GW (G0W0@PBE) run on monoclinic aluminum trichloride in C2/m, No. 12, ε_[010] = +1%, uniaxial finished: calculated electronic band gap = 7.9 eV
PBE+D3(BJ) run on hexagonal Mo2SSe3 in P-6m2, No. 187, +0.75% (0001) biaxial strain finished: calculated electronic band gap = 0.4 eV
LDA run on monoclinic Ga5InP6 in Cm, No. 8 finished: calculated electronic band gap = 1.0 eV
r2SCAN run on trigonal Mo5W3N8 in P3m1, No. 156, ε_[0001] = +1.6%, uniaxial finished: calculated electronic band gap = 0.0 eV
LDA run on SbRhS4, atomically thin sheet finished: calculated electronic band gap = 0.2 eV
HSE06 run on orthorhombic Sn2SbNbO6 in Amm2, No. 38 finished: calculated electronic band gap = 1.9 eV
PBE run on tetragonal W4VSi10 in I4/mmm, No. 139, +1% (100) biaxial strain finished: calculated electronic band gap = 0.0 eV
PBEsol run on trigonal CdMgS2 in P3m1, No. 156, ε_[11-20] = -3%, uniaxial finished: calculated electronic band gap = 1.8 eV
LDA run on realgar (arsenic monosulfide), under +1.8% shear between [010] and [001] finished: calculated electronic band gap = 1.5 eV [experiment: unstrained AsS (realgar, P21/c): band gap = 2.5 eV]
GLLB-SC run on trigonal Ge2Sc2Te5 in P-3m1, No. 164, -2.4% (0001) biaxial strain finished: calculated electronic band gap = 0.9 eV
LDA run on ZrTiSe2Te2 in P2/m, -1.6% biaxial strain in the (001) plane finished: calculated electronic band gap = 0.0 eV
PBEsol run on monoclinic TiZrPbCaO6 in Pm, No. 6 finished: calculated electronic band gap = 2.9 eV
HSE06 run on antifluorite Na2S in Fm-3m finished: calculated electronic band gap = 3.4 eV
revPBE run on rhombohedral lutetium scandate in R3m, No. 160, under uniaxial strain of +3% in the [0001] direction, other dimensions fixed finished: calculated electronic band gap = 2.9 eV
PBEsol run on tetragonal GeSi3 in P-4m2, No. 115 finished: calculated electronic band gap = 0.2 eV
PBEsol run on perovskite-type rubidium niobate in Amm2, No. 38 (remark: doubtful) finished: calculated electronic band gap = 2.1 eV